Calculated properties

| Crystal | Symmetry | Case | Functional | Remark | E_f [eV] |
|---|---|---|---|---|---|
| Hf2CrRh | P4/mmm | neutral missing Cr atom, 32 atoms per supercell, pure elements as reference | r²SCAN | - | 1.2 |
| Ta5Ni4P4 | P-1 | neutral missing Ta atom (11-fold site), 26 atoms per supercell, pure elements as reference | mBEEF | doubtful: it includes the strain energy of another functional's geometry | 2.1 |
| Ta3Mo2Cr3N4 | P4mm | neutral missing Ta atom (site 3 of 3), 48 atoms per supercell, pure elements as reference | MS-B86bl | doubtful: it includes the strain energy of another functional's geometry | 3.2 |
| Ta2NbC3 | P-3m1 | neutral missing Nb atom, 48 atoms per supercell, pure elements as reference | PBEsol | doubtful | 4.9 |
| TaFeAs | Pnma | neutral missing Fe atom, 24 atoms per supercell, pure elements as reference | MS1 | doubtful: it includes the strain energy of another functional's geometry | 0.7 |
| La3Si2N3O4 | I-4m2 | neutral missing N atom (site 1 of 2), 48 atoms per supercell, pure elements as reference | HSE06 | doubtful: it includes the strain energy of another functional's geometry | 3.2 |
| La2Ir4ZnGe3 | P-4m2 | neutral N in an interstitial position, 30 atoms per supercell, pure elements as reference | r2SCAN+rVV10 | - | 0.8 |
| Sc6InGa5 | Immm | neutral Sc-on-Ga antisite (site 2 of 3), 24 atoms per supercell, pure elements as reference | AM05 | doubtful: it includes the strain energy of another functional's geometry | 0.8 |
| Ti4C2SbP | P-6m2 | neutral Sb-on-P antisite, 32 atoms per supercell, pure elements as reference | r2SCAN+SOC | - | 2.4 |
| MnFe2PtNi2 | Pmmm | neutral missing Pt atom, 36 atoms per supercell, pure elements as reference | PET-OMat-S (machine-learned potential) | - | 2.1 |
| H3CuZnO3Cl | P21/m | neutral missing O atom (site 1 of 2), 36 atoms per supercell, pure elements as reference | SevenNet-l3i5 (machine-learned potential) | - | 2.9 |
| Lu2TiO5 | C2/c | neutral missing O atom (site 2 of 3), 32 atoms per supercell, pure elements as reference | PBEsol | - | 6.2 |
| CoPd6Zn | P4/mmm | neutral missing Co atom, 32 atoms per supercell, pure elements as reference | PBEsol | - | 1.2 |
| TiNb2WC2 | Pm | neutral interstitial Ti, 24 atoms per supercell, pure elements as reference | PBEsol | - | 4.8 |
| HfZr2Cu | P4/mmm | neutral Zr-on-Cu antisite, 32 atoms per supercell, pure elements as reference | SevenNet-l3i5 (machine-learned potential) | - | 1.4 |
| TiNi2Si2 | I4/mmm | neutral Ti-on-Si antisite, 25 atoms per supercell, pure elements as reference | SevenNet-l3i5 (machine-learned potential) | - | 1.7 |